formula; space group; case; method; result
Si₃Te₅S; P2₁/c; -; r²SCAN; "rigidity modulus 10 GPa; Young's modulus of elasticity 24 GPa"
CsHgInSe₃; C2/c; -; r²SCAN; calculated VBM–CBM gap 1.4 eV
Pd₂Cu₃; C2/m; -; r²SCAN; "D_calc 10.35 g/cm³; formation energy with respect to competing phases 13 meV atom⁻¹; E_coh per atom 4.08 eV atom⁻¹; DOS(EF) 0.30 per eV per atom"
CsScO₂; P2₁/c; -; r2SCAN+rVV10; net magnetic moment μ 0.0 μB/atom
BiInTe; Pnma; -; rev-vdW-DF2; "D_calc 7.19 g/cm³; formation energy with respect to competing phases 23 meV atom⁻¹"
HfTi₃N₄; Pm3̄m; -; r²SCAN; ΔEf -1.9 eV atom⁻¹
TlV₂O₅; P2₁/c; -; r2SCAN+U; ΔEf -2.2 eV atom⁻¹
LiBiTe₂; R3̄m; -; HSE; calculated VBM–CBM gap 1.6 eV
Au₄CdP₁₂; P2₁/c; -; r²SCAN; volume per atom 20 Å3/atom
HfW2N4; Pbcm; -; r²SCAN; net magnetic moment μ 0.0 μB/atom
ZrTeSe₂; P2₁/m; -; HSE; "calculated minimum direct energy gap 0.51 eV; calculated Eg^SOC 0.29 eV"
PdPb₂Bi₂; P4/nmm; -; optB86b-vdW; volume per atom 27 Å3/atom
Y₃Ni₂B₆; Immm; -; PBEsol with the coupling to phonons; electronic heat capacity coefficient γel 13.70 mJ/(mol K²)
Li₂Ca₂N; R3̄m; -; r2SCAN+rVV10; net magnetic moment μ 0.0 μB/atom
TlAlO2; R32; -; HSE; calculated VBM–CBM gap 3.3 eV
K₂NaAlGeS₅; P1; -; HSE; calculated VBM–CBM gap 3.7 eV
Cu₂ZnHfTe₄; P4̄2m; carriers: holes; PBEsol, with HSE06's band energies; "hole mobility along the highest-mobility axis (full matrix elements) 350 cm²/Vs; in-plane hole mobility (ab plane of a tetragonal, trigonal or hexagonal crystal) 350 cm²/Vs; c-axis hole mobility (tetragonal, trigonal or hexagonal crystal) 96 cm²/Vs; hole weighted mobility μw (mobility × DOS mass^(3/2)) 110 cm²/Vs; hole transport lifetime τtr 77 fs; magnitude of the Seebeck coefficient at a hole concentration of 10¹⁸ cm⁻³ in that model 380 uV/K"
TaMn; Pm3̄m; -; r²SCAN; volume per atom 14 Å3/atom
Re₈CuBe₅; P4/mmm; -; r²SCAN; "D_calc 15.34 g/cm³; formation energy with respect to competing phases 209 meV atom⁻¹; E_coh per atom 6.03 eV atom⁻¹; DOS(EF) 0.41 per eV per atom"
Lu₄GeAs₃; Pm3̄m; -; r²SCAN; K0 83 GPa
DyCuAu; I4mm; -; GGA-PBEsol; K0 106 GPa
PbMnVO₅; Pbam; -; r²SCAN; "largest atom-resolved magnetic moment 3.15 μ_B; μ0M 0.00 T; energy gain of the FM state over the most stable alternative spin configuration -70 meV per magnetic atom"
CsI₂Cl; P6₃/mmc; -; HSE06+D3; ΔEf -1.1 eV atom⁻¹
TiTaReOs; R-3m; (12-38) surface; r²SCAN; γ_surf 3.5 J m-2
Sc₄AlO₃; P6₃/mmc; -; r²SCAN; calculated VBM–CBM gap 0.0 eV
CdZn₂Te₃; Cc; temperature: 600, bands: hse06, carriers: holes, doping: 19; perturbation theory (r2SCAN); ε_inf specified in the AMSET settings 7.8
La₂Pd₁₅Au₂; R3̄m; -; r²SCAN; net magnetic moment μ 0.0 μB/atom
Ti₅Sb₃; P6₃/mcm; -; r²SCAN; net magnetic moment μ 0.2 μB/atom
SnGe2O6; P42/mnm; -; MPB, on r2SCAN with the gap of HSE06; shortest anomalous-dispersion wavelength λ_min of a waveguide 540 nm
Y₄Rh₃PtSbTe₃; R3m; temperature: 300; derived from AMSET without the carriers' screening of phonons (r2SCAN's bands fitted to HSE06's, with spin-orbit coupling), and from the phonons' Boltzmann equation (r2SCAN+rVV10); p-type zT_max at 600 K with κ_lat extrapolated from 300 K 0.78
Cd₃ZnS₄; P4̄3m; temperature: 300; Boltzmann equation in PET-MAD, on a structure that the potential relaxed and DFT didn't; "off-diagonal share of the lattice thermal conductivity at 300 K in an MLIP-based BTE calculation 1.47 %; MLIP-BTE ratio of four-phonon to total scattering for heat-conducting modes at T = 300 K 25.5 %; mean free path above which phonons carry half of the heat at 300 K (Boltzmann transport, machine-learned potential) 143.0 nm; aa component of the lattice thermal conductivity tensor at 300 K (phonon Boltzmann equation, ML interatomic potential) 10.04 W/mK; BTE-calculated LTC along the b axis at 300 K using a machine-learning force field (MLFF) 10.04 W/mK; c-axis lattice thermal conductivity at 300 K from the Boltzmann transport equation with a machine-learned potential 10.04 W/mK"
TeSe2; P-3; -; r2SCAN+rVV10; volume per atom 28 Å3/atom